{"compound": "ordered MnS0.5Te0.5", "space_group": "Pmn2_1, #31", "system": "at 1.5 GPa", "method": "DFT (r2SCAN)", "magnetic moment per atom [Bohr magnetons per atom]": 2.50}
{"compound": "YbNi4Au", "space_group": "F-43m, #216", "method": "HSEsol", "magnetic moment per atom [Bohr magnetons per atom]": 0.38}
{"compound": "wolframite nickel tungsten oxide", "system": "biaxially strained by -1.5% in the (100) plane", "method": "DFT (PBEsol)", "remark": "not the ground state", "magnetic moment per atom [Bohr magnetons per atom]": 0.33}
{"compound": "Ni5Ge", "space_group": "Cmmm, #65", "system": "in the Ni5Si lattice", "method": "DFT (r2SCAN)", "magnetic moment per atom [Bohr magnetons per atom]": 0.32}
{"compound": "Ca2Co3Cu", "space_group": "R-3m, #166", "method": "DFT (r2SCAN)", "magnetic moment per atom [Bohr magnetons per atom]": 0.61}
{"compound": "Fe8Co2GaSn", "space_group": "I4/mmm, #139", "method": "PBEsol+SOC", "magnetic moment per atom [Bohr magnetons per atom]": 1.81}
{"compound": "TaCo3", "space_group": "Pmmn, #59", "method": "DFT (r2SCAN)", "magnetic moment per atom [Bohr magnetons per atom]": 0.83}
{"compound": "Zr6Cr3Ir2Au", "space_group": "Cmmm, #65", "method": "DFT (PBEsol)", "magnetic moment per atom [Bohr magnetons per atom]": 0.15}
{"compound": "VMoSe3Te", "space_group": "P3m1", "method": "PBEsol+SOC", "magnetic moment per atom [Bohr magnetons per atom]": 0.14}
{"compound": "NbNi2Cu", "space_group": "P4/mmm, #123", "system": "in the NbIr2Cu lattice", "method": "PBEsol+SOC", "magnetic moment per atom [Bohr magnetons per atom]": 0.42}
{"compound": "FePtO3", "space_group": "R-3, #148", "method": "PBEsol+SOC", "remark": "not the ground state", "magnetic moment per atom [Bohr magnetons per atom]": 0.00}
{"compound": "K2TiH5", "space_group": "P4/mmm", "method": "mBEEF", "magnetic moment per atom [Bohr magnetons per atom]": 0.00}
{"compound": "Y2Co2Te", "space_group": "P-6m2, #187", "method": "DFT-LDA", "magnetic moment per atom [Bohr magnetons per atom]": 0.10}
{"compound": "MnSiO3 (manganese(II) metasilicate)", "space_group": "R-3, #148", "system": "in the MnGeO3 lattice", "method": "DFT (r2SCAN)", "magnetic moment per atom [Bohr magnetons per atom]": 0.00}
{"compound": "karelianite (divanadium trioxide)", "system": "biaxially strained by -3.6% in the (10-10) plane", "method": "DFT-LDA", "magnetic moment per atom [Bohr magnetons per atom]": 0.49}
{"compound": "MnPd2In", "space_group": "Fm-3m, #225", "system": "biaxially strained by +0.75% in the (001) plane", "method": "DFT (r2SCAN)", "magnetic moment per atom [Bohr magnetons per atom]": 1.12}
{"compound": "GdPt5Al2", "space_group": "I4/mmm", "method": "DFT (r2SCAN)", "magnetic moment per atom [Bohr magnetons per atom]": 0.88}
{"compound": "Sc3TiIn4", "space_group": "I4/mmm, #139", "method": "hybrid DFT (HSE06)", "magnetic moment per atom [Bohr magnetons per atom]": 0.37}
{"compound": "Er2O2S (erbium oxysulphide)", "space_group": "P-3m1, #164", "method": "WC", "magnetic moment per atom [Bohr magnetons per atom]": 1.20}
{"compound": "BaNiZnCl6", "space_group": "P312", "method": "DFT (PBEsol)", "magnetic moment per atom [Bohr magnetons per atom]": 0.22}
{"compound": "CrAl", "space_group": "Pm-3m, #221", "method": "DFT (r2SCAN)", "remark": "not the ground state", "magnetic moment per atom [Bohr magnetons per atom]": 1.42}
{"compound": "Pt7Ni", "space_group": "Fm-3m", "method": "DFT (PBEsol)", "remark": "doubtful", "magnetic moment per atom [Bohr magnetons per atom]": 0.23}
{"compound": "Fe2Co3Pd", "space_group": "P4mm", "system": "on the lattice of Fe2Co3Ni", "method": "GAM", "magnetic moment per atom [Bohr magnetons per atom]": 1.89}
{"compound": "Ru2FePd5", "space_group": "I4/mmm, #139", "method": "hybrid DFT (HSE06)", "remark": "not the ground state", "magnetic moment per atom [Bohr magnetons per atom]": 1.23}